Simulation summary

tetragonal Zn2SnCdTe4 in I-4 by hybrid DFT (HSE06) → theoretical band gap 0.9 eV
cubic PbGe3Te4 in Pm-3m by TM → formation energy per atom -0.1 eV/atom